Simulation summary

reaction MoH2Cp2(g) + 2 NH3(g) → Mo(s) + 4 C2H4(g) + 2 HCN(g); rev-vdW-DF2 (remark: this method missed its lab check, putting depositions too far uphill); electronic energy of reaction: 4.05 eV; Gibbs reaction energy at 200 °C, all gases at 1 bar each: 1.24 eV; Gibbs reaction energy at 300 °C, all gases at 1 bar each: 0.69 eV; Gibbs reaction energy at 400 °C, all gases at 1 bar each: 0.16 eV
reaction Ru(EtCp)(dmpd)(g) + 2 CH3OH(g) → Ru(s) + 7 C2H4(g) + 2 CO(g), dmpd: 2,4-dimethylpentadienyl; optB88-vdW//rev-vdW-DF2 (remark: this method missed its lab check, putting depositions too far uphill); electronic energy of reaction: 5.08 eV; Gibbs reaction energy at 200 °C, all gases at 1 bar each: -0.24 eV; Gibbs reaction energy at 300 °C, all gases at 1 bar each: -1.22 eV; Gibbs reaction energy at 400 °C, all gases at 1 bar each: -2.19 eV
the reaction Ir(CH2CHCH2)3(g) + 9 (CH3)2NNH2(g) → Ir(s) + 9 CH3NCH2(g) + 9 HCN(g) + 33/2 H2(g); optB88-vdW//rev-vdW-DF2 (remark: this method missed its lab check, putting depositions too far uphill); electronic energy of reaction: 14.23 eV; Gibbs reaction energy at 200 °C, all gases at 1 bar each: -7.22 eV; Gibbs reaction energy at 300 °C, all gases at 1 bar each: -10.73 eV; Gibbs reaction energy at 400 °C, all gases at 1 bar each: -14.29 eV
the reaction MoCl5(g) + 13/4 SiH3N(CH3)2(g) → MoSi2(s) + 5/4 SiCl4(g) + 13/4 CH3NCH2(g) + 13/2 H2(g); RPBE//rev-vdW-DF2 (remark: this method missed its lab check, putting depositions too far uphill); electronic energy of reaction: -0.49 eV; Gibbs reaction energy at 200 °C, all gases at 1 bar each: -4.90 eV; Gibbs reaction energy at 300 °C, all gases at 1 bar each: -5.66 eV; Gibbs reaction energy at 400 °C, all gases at 1 bar each: -6.43 eV